At the r2SCAN level, Ba₂Pd₃Zn (Pmm2) shows an orbital-resolved DOS at E_F for Ba 5d (eV⁻¹ per Ba atom) of 0.41, an orbital-resolved DOS at E_F for Pd 4d (eV⁻¹ per Pd atom) of 0.22 and an orbital-resolved DOS at E_F for Zn 3d (eV⁻¹ per Zn atom) of 0.008. According to r2SCAN, Ni₃AgSi₆ (R-3m) has an orbital-resolved DOS at E_F for Ni 3d (eV⁻¹ per Ni atom) of 0.12, an orbital-resolved DOS at E_F for Ag 4d (eV⁻¹ per Ag atom) of 0.062 and an orbital-resolved DOS at E_F for Si 3p (eV⁻¹ per Si atom) of 0.14. At the r2SCAN level, Ba9PdPt3 (P21/m) shows an orbital-resolved DOS at E_F for Ba 5d (eV⁻¹ per Ba atom) of 0.65, an orbital-resolved DOS at E_F for Pd 4d (eV⁻¹ per Pd atom) of 0.069 and an orbital-resolved DOS at E_F for Pt 5d (eV⁻¹ per Pt atom) of 0.051. At the r2SCAN level, Sc₃Ru₂PtGa₃ (P-62m) shows an orbital-resolved DOS at E_F for Sc 3d (eV⁻¹ per Sc atom) of 0.60, an orbital-resolved DOS at E_F for Ru 4d (eV⁻¹ per Ru atom) of 0.69, an orbital-resolved DOS at E_F for Pt 5d (eV⁻¹ per Pt atom) of 0.16, an orbital-resolved DOS at E_F for Ga 4s (eV⁻¹ per Ga atom) of 0.041 and an orbital-resolved DOS at E_F for Ga 4p (eV⁻¹ per Ga atom) of 0.49. According to r2SCAN, MgFeIn₄ (Pmma) has an orbital-resolved DOS at E_F for Fe 3d (eV⁻¹ per Fe atom) of 0.74, an orbital-resolved DOS at E_F for In 5s (eV⁻¹ per In atom) of 0.048 and an orbital-resolved DOS at E_F for In 5p (eV⁻¹ per In atom) of 0.21. At the r²SCAN+rVV10 level, CsEuZnTe3 (Cmcm) shows an orbital-resolved DOS at E_F for Eu 5d (eV⁻¹ per Eu atom) of 0.061, an orbital-resolved DOS at E_F for Eu 4f (eV⁻¹ per Eu atom) of 1.62, an orbital-resolved DOS at E_F for Zn 3d (eV⁻¹ per Zn atom) of 0.012, an orbital-resolved DOS at E_F for Te 5s (eV⁻¹ per Te atom) of 0.002 and an orbital-resolved DOS at E_F for Te 5p (eV⁻¹ per Te atom) of 0.45. According to r2SCAN, Sc6Cu5Ge (Immm) has an orbital-resolved DOS at E_F for Sc 3d (eV⁻¹ per Sc atom) of 0.80, an orbital-resolved DOS at E_F for Cu 3d (eV⁻¹ per Cu atom) of 0.11, an orbital-resolved DOS at E_F for Ge 4s (eV⁻¹ per Ge atom) of 0.017 and an orbital-resolved DOS at E_F for Ge 4p (eV⁻¹ per Ge atom) of 0.26. At the r2SCAN level, MgZr₂Cu₆ (P6/mmm) shows an orbital-resolved DOS at E_F for Zr 4d (eV⁻¹ per Zr atom) of 1.13 and an orbital-resolved DOS at E_F for Cu 3d (eV⁻¹ per Cu atom) of 0.096. At the r2SCAN level, CaZr2Pd3 (P4/mmm) shows an orbital-resolved DOS at E_F for Ca 3d (eV⁻¹ per Ca atom) of 0.44, an orbital-resolved DOS at E_F for Zr 4d (eV⁻¹ per Zr atom) of 1.20 and an orbital-resolved DOS at E_F for Pd 4d (eV⁻¹ per Pd atom) of 0.21. According to r2SCAN, VMnRuAl (P4mm) has an orbital-resolved DOS at E_F for V 3d (eV⁻¹ per V atom) of 0.92, an orbital-resolved DOS at E_F for Mn 3d (eV⁻¹ per Mn atom) of 0.99, an orbital-resolved DOS at E_F for Ru 4d (eV⁻¹ per Ru atom) of 0.78 and an orbital-resolved DOS at E_F for Al 3p (eV⁻¹ per Al atom) of 0.19. At the r2SCAN level, AgGa₇ (Fm-3m) shows an orbital-resolved DOS at E_F for Ag 4d (eV⁻¹ per Ag atom) of 0.057, an orbital-resolved DOS at E_F for Ga 4s (eV⁻¹ per Ga atom) of 0.099 and an orbital-resolved DOS at E_F for Ga 4p (eV⁻¹ per Ga atom) of 0.20. According to r²SCAN+rVV10, LaY₆Te₈ (Fm-3m) has an orbital-resolved DOS at E_F for La 5d (eV⁻¹ per La atom) of 0.88, an orbital-resolved DOS at E_F for La 4f (eV⁻¹ per La atom) of 0.079, an orbital-resolved DOS at E_F for Y 4d (eV⁻¹ per Y atom) of 0.64, an orbital-resolved DOS at E_F for Te 5s (eV⁻¹ per Te atom) of 0.004 and an orbital-resolved DOS at E_F for Te 5p (eV⁻¹ per Te atom) of 0.067. According to r2SCAN, VFe₃Ga (Cmcm) has an orbital-resolved DOS at E_F for V 3d (eV⁻¹ per V atom) of 0.68, an orbital-resolved DOS at E_F for Fe 3d (eV⁻¹ per Fe atom) of 0.61, an orbital-resolved DOS at E_F for Ga 4s (eV⁻¹ per Ga atom) of 0.021 and an orbital-resolved DOS at E_F for Ga 4p (eV⁻¹ per Ga atom) of 0.21. At the r2SCAN level, Ca2Mg3Ga (R-3m) shows an orbital-resolved DOS at E_F for Ca 3d (eV⁻¹ per Ca atom) of 0.75, an orbital-resolved DOS at E_F for Ga 4s (eV⁻¹ per Ga atom) of 0.046 and an orbital-resolved DOS at E_F for Ga 4p (eV⁻¹ per Ga atom) of 0.60. At the r2SCAN level, Pd6InO8 (Fm-3m) shows an orbital-resolved DOS at E_F for Pd 4d (eV⁻¹ per Pd atom) of 0.75, an orbital-resolved DOS at E_F for In 5s (eV⁻¹ per In atom) of 0.00, an orbital-resolved DOS at E_F for In 5p (eV⁻¹ per In atom) of 0.011 and an orbital-resolved DOS at E_F for O 2p (eV⁻¹ per O atom) of 0.17. At the r2SCAN level, V₆WMo₂ (Fmmm) shows an orbital-resolved DOS at E_F for V 3d (eV⁻¹ per V atom) of 1.12, an orbital-resolved DOS at E_F for W 5d (eV⁻¹ per W atom) of 0.44 and an orbital-resolved DOS at E_F for Mo 4d (eV⁻¹ per Mo atom) of 0.47.